Within rev-vdW-DF2, the elementary step CH2CNCH* + * → CHCNCH* + H* on Ir(111) (remark: not checked against measurements) is found to have a ΔE_rxn (species adsorbed separately) of -0.23 eV. Within optB88-vdW//r2SCAN+rVV10, the reaction [C4H9N]H* + HfCp(NMe2)3 → [C4H9N]Hf(C5H5)(NMe2)2* + HNMe2 (HfCp(NMe2)3 = (cyclopentadienyl)tris(dimethylamido)hafnium) at a full inhibitor layer of butylamine (bound by BuNH2 → C4H10N* + ½ H2; 2.5 per nm²) on bare Ru(0001) (1.57 nm² cell) (remark: not checked against measurements; the separated products may be too high) is found to have a net reaction energy with reactants and products at infinite separation of 0.10 eV. Within rev-vdW-DF2, the conversion of *cyclo[C(CH2CH3)(O)CHCHCHCH] to *EtCp and *O on the (0001) facet of Co (remark: not checked against measurements) is found to have a ΔE_rxn (species adsorbed separately) of -1.04 eV. Within optB88-vdW//rev-vdW-DF2, the reaction Al(C2H5)3Cl* + Ti(CH3)Cl2* → Al(C2H5)2Cl* + Ti(C2H5)(CH3)Cl2* on Al-terminated γ-TiAl(110) (remark: this method puts whole depositions too far uphill) is found to have a ΔE_rxn (species adsorbed separately) of -0.65 eV. Within optB88-vdW//rev-vdW-DF2, the surface reaction CH3CH2CH2* → CH3CHCH2* + H* on the Si-terminated IrSi(011) surface (axes b < a < c) (remark: not checked against measurements) is found to have a ΔE_rxn (species adsorbed separately) of 0.54 eV. Within ωB97M-V//r2SCAN+rVV10 with a CCSD(T) cluster correction, the reaction O-H* + IiPr → O* and (IiPr·H)* (IiPr = 1,3-diisopropylimidazol-2-ylidene) on SiOCH, modeled as methylated amorphous SiO2 with 2.8 Si-CH3 and 1.4 OH per nm² (1.45 nm² surface unit cell) (remark: not checked against measurements; one patch of a glass that a learned potential made; the slab may have a lower form) is found to have a reaction energy to the adsorbed products, relative to the separated reactants of -1.56 eV. dissociation of adsorbed MoOBr4 into MoBr4* and O* on Si-terminated t-MoSi2(112) (tetragonal) was studied in optB88-vdW//rev-vdW-DF2 (remark: this method puts whole depositions too far uphill; the surface itself rearranges), where its ΔE_rxn (species adsorbed separately) equals -0.18 eV. the dissociation of adsorbed WF into adsorbed W and F on Si-terminated tetragonal WSi2(112) was studied in rev-vdW-DF2 (remark: this method puts whole depositions too far uphill), where its ΔE_rxn (species adsorbed separately) equals 0.49 eV. the reaction cyclo[C(CHCH3)CHCHCHCHCH]* → cyclo[C(CHCH2)CHCHCHCHCH]* + H* on Mo(110) was studied in r2SCAN+rVV10//rev-vdW-DF2 (remark: not checked against measurements), where its ΔE_rxn (species adsorbed separately) equals -0.75 eV. Br loss from SiBr2I* to give SiBrI* and Br* on Si-terminated C49-TiSi2(021) (a axis shortest, b axis longest) was studied in rev-vdW-DF2 (remark: not checked against measurements; the surface itself rearranges; a bond is so stretched that an adsorbate may be little more than its pieces), where its ΔE_rxn (species adsorbed separately) equals -0.53 eV. CH3NCHC(CH2)O* -> CH3NCC(CH2)O* + H* on δ-Ni2Si(100) with Ni termination, in the b < a < c setting was studied in r2SCAN+rVV10//rev-vdW-DF2 (remark: not checked against measurements), where its ΔE_rxn (species adsorbed separately) equals 0.71 eV. The reaction O-H* + Mo(cht)(CO)3 → O-Mo(CO)3(cht·H)* (Mo(cht)(CO)3 = tricarbonyl(cycloheptatriene)molybdenum) on β-Si3N4(0001) with 6.0 OH and 6.0 NH per nm² (1.50 nm² cell) was studied in ωB97M-V//r2SCAN+rVV10 (remark: not checked against measurements; the slab has a lower form), where its reaction energy to the adsorbed products, relative to the separated reactants equals -0.73 eV. Within optB88-vdW//rev-vdW-DF2, the surface reaction SiCl3* → SiCl2* + Cl* on the Si-terminated PtSi(011) surface (axes b < a < c) (remark: not checked against measurements) is found to have a ΔE_rxn (species adsorbed separately) of -0.31 eV. Within optB88-vdW//rev-vdW-DF2, the decomposition of chemisorbed or physisorbed SiClI3 to surface-bound SiI3 and Cl on Ni/Si-terminated NiSi(111) (remark: not checked against measurements) is found to have a ΔE_rxn (species adsorbed separately) of -1.71 eV. Within RPBE//r2SCAN+rVV10, the etch step *PtCl3 + *Cl → PtCl4(g) (the Pt is an adatom, and takes Cl from the terrace) on Pt(111) with 5.6 Cl/nm² on the terrace (surface unit cell of 1.07 nm²) (remark: not checked against measurements; its electronic state is in doubt) is found to have a ΔE_rxn (to adsorbed products) of 0.42 eV and an E_rxn to the adsorbed product (lowest-energy configuration found) of 0.38 eV. Within optB88-vdW//r2SCAN+rVV10, the reaction HfCp(NMe2)3 → C11H22HfN3* + H* (by C-H scission; HfCp(NMe2)3 = (cyclopentadienyl)tris(dimethylamido)hafnium) at a full inhibitor layer of iodoethane (bound by EtI → C2H4* + I* + ½ H2; 2.7 per nm²), less one molecule per cell, on clean W(110) surface (1.48 nm² surface unit cell) (remark: not checked against measurements; the inhibitors move aside, over an unknown barrier; the reference layer relaxed to a lower form) is found to have a reaction energy to the adsorbed products, relative to the separated reactants of -1.67 eV. Within r2SCAN+rVV10, the reaction C6H13S* + H2 → HexSH + H* at a full inhibitor layer of hexanethiol (bound by HexSH → C6H13S* + ½ H2; 6.1 per nm²) on clean Cu(111) surface (1.48 nm² surface unit cell) (remark: this method missed its lab check on layers' densities and losses) is found to have a reaction energy to the adsorbed products, relative to the separated reactants of 0.47 eV, a net reaction energy with reactants and products at infinite separation of 1.86 eV and an energy cost of desorbing the volatile by-product of 1.39 eV. Within r2SCAN+rVV10//rev-vdW-DF2, H2* cracking to 2 atomic H* on a CoSi2(110) slab with an Co/Si mixed termination (remark: not checked against measurements) is found to have a ΔE_rxn (species adsorbed separately) of -0.29 eV. The ligand transfer F* + SiCl4 → Cl* + SiFCl3, which hands Cl to a top La atom (originally bonded to 9 F; already with 1 Cl in place of as many F) on (0001) surface of LaF3 (surface unit cell of 1.33 nm²) was studied in ωB97M-V//r2SCAN+rVV10 (remark: not checked against measurements; other bonds change too), where its reaction energy ΔE = E(separated products) − E(separated reactants) equals -0.64 eV, its energy of the adsorbed product state with respect to the separated reactants equals -1.32 eV and its energy of the desorbed gaseous product relative to its adsorbed state equals 0.68 eV. Within ωB97M-V//r2SCAN+rVV10, the reaction GeH4(g) → GeH3* + H* (dissociative adsorption; GeH3 goes to the Al rest atom and H to the Al adatom) at an adatom and the nearest rest atom (bare Al and bare Al) on clean AlN(0001)-2×2 with Al adatoms (1.00 nm² cell) (remark: not checked against measurements; one fragment hasn't reached its own site; other bonds change too; the product isn't quite the equation's) is found to have an energy of the product relative to the separated reactants of -1.64 eV. Within rev-vdW-DF2//r2SCAN+rVV10, the etch step HF(g) → F (on 1 Ru) + H (on 1 O) (HF splitting its H-F bond, starting over Ru and O) on clean RuO2(110) surface (surface unit cell of 1.18 nm²) (remark: not checked against measurements; its electronic state is in doubt; r2SCAN+rVV10's magnetism here may be an artefact) is found to have an E(product) − E(separated reactants) of -1.57 eV. the elementary step CH3CCC(CH3)O* + * → CH3CCCCH3* + O* on RuAl(100) with Al termination was studied in optB88-vdW//rev-vdW-DF2 (remark: not checked against measurements), where its ΔE_rxn (species adsorbed separately) equals -0.36 eV. the decomposition of chemisorbed or physisorbed SiH4 to surface-bound SiH3 and H on Co/Si-terminated CoSi(100) was studied in RPBE//rev-vdW-DF2 (remark: not checked against measurements), where its ΔE_rxn (species adsorbed separately) equals -0.25 eV. Within rev-vdW-DF2, HF* → F* + H* on Al/Co-terminated CoAl(110) (remark: not checked against measurements) is found to have a ΔE_rxn (species adsorbed separately) of -1.35 eV. the reaction Rh(hfac)* → Rh(CF3C(O)CC(CF3)O)* + H* on Rh(111) (hfac: hexafluoroacetylacetonate) was studied in rev-vdW-DF2 (remark: this method puts whole depositions too far uphill), where its ΔE_rxn (species adsorbed separately) equals -0.08 eV. SiIOC(CH3)(CHC(CH3)(O))(a) fragmentation to SiOC(CH3)(CHC(CH3)(O))(a) + I(a) on (110)-oriented CsCl-type RuSi with Ru and Si in the terminating layer was studied in r2SCAN+rVV10//rev-vdW-DF2 (remark: not checked against measurements), where its ΔE_rxn (species adsorbed separately) equals 0.00 eV. Within r2SCAN on r2SCAN+rVV10 geometries, the reaction Si-N + HCl → Si-Cl + H-N of one molecule with one Si-N bond in a-SiOCN (11 at.% H, Si40O40N18C10H14 supercell) (single site selected for a low product, r(Si–N) = 1.75 Å, 2 O + 2 N on the attacked Si, 3 Si on the leaving N, angles to the bond 125°/126°) (remark: the same calculation in r2SCAN+rVV10 missed its lab check on reaction energies; the glass is a bond-switching model) is found to have an energy of reaction from the separated gas molecule and glass, negative when energetically favored of -0.85 eV. Within r2SCAN+rVV10//rev-vdW-DF2, the elementary step NiI2* + * → NiI* + I* on Ni(111) (remark: this method puts whole depositions too far uphill) is found to have a ΔE_rxn (species adsorbed separately) of 0.22 eV. Within rev-vdW-DF2//r2SCAN+rVV10, the reaction O-SiMe3* + Al2Me6 → O-Al2Me5* + SiMe4 (inhibitor's displacement; following O-H* + SiMe3(NMe2) → O-SiMe3* + HNMe2; the grafted Si is bonded to one O of the surface) on OH-terminated α-Al2O3(0001) with a bridging-OH coverage of 15.3 per nm² (surface cell area 1.37 nm²) (remark: not checked against measurements; other bonds change too) is found to have a net reaction energy including product desorption, from separated reactants to separated products of -0.67 eV, a pre-desorption reaction energy, from separated reactants to adsorbed products of -1.20 eV and an energy needed to release the adsorbed product into the gas phase of 0.52 eV. The ligand transfer O* + SOCl2 → O-SOCl* + Cl*, which hands Cl to a top Mo atom (originally bonded to 6 O) on bare α-MoO3(010) (1.29 nm² cell) was studied in ωB97M-V//r2SCAN+rVV10 (remark: not checked against measurements; the ligand ends on another atom; the slab may be too thin), where its E_rxn at the lowest-energy site found, separated reactants → product equals 0.69 eV. The reaction C (second layer) + Si (top layer) → C (top layer) + Si (second layer) (direct exchange between the top two layers; the two bonded atoms swap places directly, with no adatom or vacancy to help) on H-terminated Si(001)-(2×1) under +3.0% biaxial strain (surface cell area 2.51 nm²) was studied in HSE06-D3(BJ)//r2SCAN+rVV10 (remark: not checked against measurements), where its E_rxn equals -0.72 eV. the transfer of one hydrogen atom from adsorbed NH2NH to the Mo/N-terminated β-Mo2N(001) surface to leave adsorbed NHNH was studied in rev-vdW-DF2 (remark: not checked against measurements), where its ΔE_rxn (species adsorbed separately) equals -0.75 eV.